| compound | space group | functional | remark | E_mix (ref. CaPtPdGe2 and CaPtNiGe2, both I-4m2) [meV/atom] |
|---|---|---|---|---|
| Ca3Pt3Ni2PdGe6 | F222 | HSE06 | doubtful: it includes the strain energy of another functional's geometry | -9.603 |